Calculated properties

α-cristobalite SiO2(101), single-silanol coverage 4.9 OH/nm², one impact of a neutral 25 eV Ar atom, incident at 90° to the surface plane, undeflected path 0.60 Å from H and 1.31 Å from O, respectively 0.1 Å above and 0.3 Å below the highest host atom, depth positive below that atom, target temperature 0 K / r2SCAN molecular dynamics (remark: one trajectory, not a mean) / depth of the projectile (at 1.2 fs): -2.99 Å / depth of the projectile (at 7.1 fs): -2.34 Å / depth of the projectile (at 13 fs): -1.70 Å / depth of the projectile (at 19 fs): -1.08 Å / depth of the projectile (at 22 fs): -0.79 Å / depth of the projectile (at 26 fs): -0.45 Å